Computed values

| Formula | Space group | experiment | Functional | Result |
|---|---|---|---|---|
| orthorhombic PbLaLuS4 | Pnma | - | DFT-PBEsol | ρ 6.45 g/cm^3 |
| monoclinic LiSH | Cc | LiSH (P42/mmc): density 1.38 g/cm³ | DFT (r2SCAN) | ρ 1.41 g/cm^3; energy relative to the most stable decomposition products -30 meV/atom; crystal binding energy relative to isolated atoms 3.16 eV per atom |
| rhombohedral LaYBi2 | R-3m | - | r2SCAN+rVV10 | ρ 7.96 g/cm^3; energy relative to the most stable decomposition products 4 meV/atom; crystal binding energy relative to isolated atoms 4.64 eV per atom; electronic density of states at the Fermi level N(E_F) 0.11 per eV per atom |
| ZnTe | - | density 5.65 g/cm³ (zincblende, 300 K), cohesive energy 109 kcal/mol (ZnS type, atomization enthalpy at 298 K, thermochemical cycle) | DFT (r2SCAN) | ρ 5.60 g/cm^3; energy relative to the most stable decomposition products -403 meV/atom; crystal binding energy relative to isolated atoms 2.43 eV per atom |
| tetragonal PbHBr | P4/nmm | - | r2SCAN+rVV10 | ρ 7.63 g/cm^3; energy relative to the most stable decomposition products 154 meV/atom; crystal binding energy relative to isolated atoms 2.68 eV per atom |
| monoclinic LuO(OH) | P21/m | - | r2SCAN+rVV10 | ρ 8.46 g/cm^3; energy relative to the most stable decomposition products -27 meV/atom; crystal binding energy relative to isolated atoms 6.05 eV per atom |
| orthorhombic Pd3Al | Cmcm | - | DFT-PBEsol | ρ 9.75 g/cm^3; electronic density of states at the Fermi level N(E_F) 0.42 per eV per atom |
| tetragonal ordered LiSn0.5Ge0.5S2 | I-42m | - | DFT (r2SCAN) | ρ 3.39 g/cm^3; energy relative to the most stable decomposition products 37 meV/atom; crystal binding energy relative to isolated atoms 3.62 eV per atom |
| tetragonal AuGaAl | P4/nmm | - | DFT (r2SCAN) | ρ 8.84 g/cm^3; energy relative to the most stable decomposition products -1 meV/atom; crystal binding energy relative to isolated atoms 3.64 eV per atom; electronic density of states at the Fermi level N(E_F) 0.31 per eV per atom |
| Na2Ra | I4/mmm | - | DFT (r2SCAN) | ρ 2.99 g/cm^3; energy relative to the most stable decomposition products 34 meV/atom; crystal binding energy relative to isolated atoms 1.19 eV per atom; electronic density of states at the Fermi level N(E_F) 0.71 per eV per atom |
| tetragonal Hf2Ta5Ga | P4/mmm | - | DFT (r2SCAN) | ρ 14.89 g/cm^3; energy relative to the most stable decomposition products 62 meV/atom; crystal binding energy relative to isolated atoms 7.04 eV per atom; electronic density of states at the Fermi level N(E_F) 1.08 per eV per atom |
| hexagonal Hg3AsS4Cl | P63mc | - | vdW-DF3-opt2 | ρ 6.40 g/cm^3; energy relative to the most stable decomposition products 4 meV/atom |
| orthorhombic ZnBe2Cl6 | Ibam | - | r2SCAN+rVV10 | ρ 2.36 g/cm^3; energy relative to the most stable decomposition products 36 meV/atom; crystal binding energy relative to isolated atoms 3.50 eV per atom |
| tetragonal CuGa5Se8 | P-4 | - | DFT (r2SCAN) | ρ 5.18 g/cm^3; crystal binding energy relative to isolated atoms 3.40 eV per atom |
| In2SeS | C2/c | - | r2SCAN+rVV10 | ρ 5.88 g/cm^3; crystal binding energy relative to isolated atoms 3.42 eV per atom |
| orthorhombic Rb2MnGeCl6 | Amm2 | - | r2SCAN+rVV10 | ρ 3.17 g/cm^3; crystal binding energy relative to isolated atoms 3.45 eV per atom |
| RbSO2F | P21/m | - | DFT (r2SCAN) | ρ 2.92 g/cm^3; energy relative to the most stable decomposition products 53 meV/atom; crystal binding energy relative to isolated atoms 3.97 eV per atom |
| Ni2PdBe3 | P4/mmm | - | DFT-PBEsol | ρ 7.37 g/cm^3; electronic density of states at the Fermi level N(E_F) 0.31 per eV per atom |
| RbNaI2 | R-3m | - | r2SCAN+rVV10 | ρ 3.75 g/cm^3; energy relative to the most stable decomposition products 18 meV/atom; crystal binding energy relative to isolated atoms 2.79 eV per atom |
| tetragonal Li7Lu2Ir3 | P4/mmm | - | DFT-PBEsol | ρ 7.70 g/cm^3; electronic density of states at the Fermi level N(E_F) 0.35 per eV per atom |
| orthorhombic HfWB2 | Amm2 | - | DFT-PBEsol | ρ 14.21 g/cm^3; electronic density of states at the Fermi level N(E_F) 0.17 per eV per atom |
| rhombohedral BaH2S2 | R-3m | - | r2SCAN+rVV10 | ρ 3.15 g/cm^3; crystal binding energy relative to isolated atoms 3.66 eV per atom |
| cubic NaH | F-43m | NaH (Fm-3m): density 1.36 g/cm³ (298 K), cohesive energy 91.7 kcal/mol (atomization energy per formula unit) | DFT (r2SCAN) | ρ 1.14 g/cm^3; energy relative to the most stable decomposition products 69 meV/atom; crystal binding energy relative to isolated atoms 1.93 eV per atom |
| PbTa2Se4 | R3m | - | DFT (r2SCAN) | ρ 8.79 g/cm^3; energy relative to the most stable decomposition products 21 meV/atom; crystal binding energy relative to isolated atoms 4.96 eV per atom; electronic density of states at the Fermi level N(E_F) 0.60 per eV per atom |
| monoclinic K3Ca2SbO6 | C2/m | - | DFT (r2SCAN) | ρ 3.80 g/cm^3; energy relative to the most stable decomposition products -31 meV/atom; crystal binding energy relative to isolated atoms 4.46 eV per atom |
| cubic PdAsSe | P213 | PdAsSe (kalungaite, Pa-3): density 7.59 g/cm³ (calculated from X-ray cell, natural mineral) | DFT (r2SCAN) | ρ 7.46 g/cm^3; energy relative to the most stable decomposition products -48 meV/atom; crystal binding energy relative to isolated atoms 3.55 eV per atom; electronic density of states at the Fermi level N(E_F) 0.52 per eV per atom |
| CsCl-type RbH | - | RbH (Fm-3m): cohesive energy 1.82 eV per atom; RbH (rock salt, Fm-3m): density 2.6 g/cm³ (direct determination) | DFT (r2SCAN) | ρ 3.16 g/cm^3; energy relative to the most stable decomposition products 36 meV/atom; crystal binding energy relative to isolated atoms 1.76 eV per atom |
| hexagonal InNbS2 | P-6m2 | - | DFT-PBEsol | ρ 5.88 g/cm^3; electronic density of states at the Fermi level N(E_F) 0.26 per eV per atom |
| Hf2TaAuB4 | P-6m2 | - | DFT (r2SCAN) | ρ 13.45 g/cm^3; energy relative to the most stable decomposition products 144 meV/atom; crystal binding energy relative to isolated atoms 6.90 eV per atom; electronic density of states at the Fermi level N(E_F) 0.22 per eV per atom |
| trigonal AsTe4I | P3m1 | - | r2SCAN+rVV10 | ρ 5.98 g/cm^3; energy relative to the most stable decomposition products 51 meV/atom; crystal binding energy relative to isolated atoms 2.43 eV per atom |
| orthorhombic NbMo2Al | Ama2 | - | r2SCAN+rVV10 | ρ 8.22 g/cm^3; energy relative to the most stable decomposition products 4 meV/atom; crystal binding energy relative to isolated atoms 5.89 eV per atom; electronic density of states at the Fermi level N(E_F) 0.63 per eV per atom |
| triclinic YAu2Cl7 | P1 | - | r2SCAN+D4 | ρ 4.51 g/cm^3; energy relative to the most stable decomposition products 60 meV/atom |